Simulation summary

r2SCAN+rVV10 run on As2 Sc3 Se1 (P3̄m1) finished: ρ_calc = 4.96 g/cm^3, energy relative to the most stable decomposition products = 6 meV per atom, cohesive energy = 5.32 eV per atom, electronic DOS g(EF) = 0.27 per eV per atom
r²SCAN run on Ge15 Se8 Tc1 Te8 (P1) finished: shear modulus of elasticity = 21 GPa, elastic modulus (E) = 51 GPa
RPBE run on Au7 Cr1(1 1 1) surface (Fm3̄m) finished: adsorption energy of atomic carbon at the GGA-RPBE level = 3.84 eV
optB86b-vdW run on Ga2 Mg1 N4 Si1 (Pmn2₁) finished: magnetization M = 0.00 Bohr magnetons per atom
DD-r2SCANH with spin-orbit coupling run on O7 Ta2 Zn2 (C2/m) finished: calculated bandgap = 6.38 eV
r²SCAN run on La7 O48 Rh1 Sb8 Ti8(101̄1) surface (P312) finished: E_surf = 0.96 J/m^2
r2SCANh run on Mg16TiGe7Si8N32 (Cm) finished: calculated bandgap = 3.99 eV
r²SCAN run on NiPdAs (P-62m), (21-31) surface, no spin finished: E_surf = 0.95 J/m^2
r²SCAN run on Hg1 Te3 Zn2(2 2 1̄) surface (Cc) finished: E_surf = 0.33 J/m^2
r2SCAN+rVV10 run on CsGaTe2 (C2/c) finished: ρ_calc = 4.79 g/cm^3, energy relative to the most stable decomposition products = 30 meV per atom, cohesive energy = 3.07 eV per atom
r²SCAN run on Si4 Ti5 (Pnma), neutral Ti vacancy defect (Vac_{Ti}) finished: energy to create a vacancy of the most electropositive constituent = 2.94 eV, net moment change per monovacancy (ΔM_vac) = 0.00 μ_B
r²SCAN run on FeB-type YNi (Pnma), (211) surface, no spin finished: WF = 3.25 eV